Task: estimate the PBEsol ΔSCF on r2SCAN+rVV10 geometries result for an F atom (bonded to Si) of intact adsorbed SiF2 on SiO2 (amorphous, 4.1 surface OH per nm²) (surface coverage 0.69 nm⁻²) (remark: its lab check passed, but had no case like this; one small patch, and a learned potential made the glass; the surface is metastable, as it has a lower form; at best metastable, as a reacted form is lower).
Answer: F 1s binding energy (referenced to the vacuum level of the adsorbate-free surface, calibrated to one measured line) 691.19 eV

Q: What does r2SCAN give for a Vac_{O} center in HfO2 in #29 (on O bonded to 4 Hf at 2.18 Å on average, magnetization 1 μB per cell at charge -1 and 0 μB per cell at charge -2)?
A: The mass-weighted lattice relaxation ΔQ between the -1 and -2 charge states is 2.45 amu^½ Å and the maximum displacement of any atom between the q = -1 and q = -2 geometries is 0.13 angstrom.

Q: What does CCSD(T)//PBE0-D3(BJ) give for the gas-phase reaction TaI5 + H2S → TaI4(SH) + HI (remark: not checked against measurements)?
A: The ΔrH(298 K) is 17.2 kJ/mol.

Q: What does DD-PBE0 on HSE06 geometries give for a N_{O} center in HfZrO4 in #7 (spin-1/2 center of approximate C1 symmetry in the 0 charge state, on the O site bonded to 2 Hf and 1 Zr (mean bond length 2.11 Å), polar o-phase, Hf and Zr ordered on alternate (001) planes) (remark: this charge is never the stable one)?
A: The integrated spin density summed over all Hf sites is -0.01 electrons, the integrated spin density summed over all N sites is 0.83 electrons, the integrated spin density summed over all O sites is 0.18 electrons and the integrated spin density summed over all Zr sites is -0.01 electrons.

Task: estimate the r2SCAN+rVV10 result for the reaction Zn-O + HF → Zn-F + H-O of one molecule with one Zn-O bond in a-InGaZnO4 (at one 2 Å bond picked for a low transition state, with the attacked Zn bonded to 4 O, and the leaving O to 1 Ga, 2 Zn and 1 In at angles of 111°, 120° and 122° to the bond, in the product) (remark: a learned potential made the glass; other bonds change too; the molecule falls apart with no barrier).
Answer: attacked-Zn Bader charge 1.31 e, leaving O Bader charge -1.32 e, atoms-in-molecules (AIM) net charge of the molecule's fluorine -0.81 e and Bader charge of the transferred hydrogen 0.67 e

Task: estimate the PBEsol on rescaled r2SCAN geometries result for an isolated 4.05 nm thick (110) slab of Cu in #225 (32-atomic-layer-thick film).
Answer: Fermi-level DOS per atom 0.290 states/(eV atom)

Task: estimate the r2SCAN ΔSCF on r2SCAN+rVV10 geometries result for an N atom (bonded to 2 H and N) of intact adsorbed N2H4 on bare Si(100) p(2×2) surface with tilted dimers (surface coverage 0.85 nm⁻²) (remark: not checked against measurements; at best metastable, as a reacted form is lower).
Answer: initial-state N 1s binding energy shift with respect to N bound to 2 H and another N in gaseous N2H4 2.13 eV

Task: estimate the r2SCAN result for an O vacancy holding one H in amorphous In-Zn oxide (In:Zn = 1:3) (charge +1, with H bonded to Zn at 1.88 Å, Zn at 1.90 Å, Zn at 1.97 Å, and 2.92 Å from the nearest O) (remark: a learned potential made the glass; this method's wavenumbers just missed their lab check).
Answer: harmonic ν_max of H 891 cm-1 and net atomic charge of H from Bader analysis -0.47 e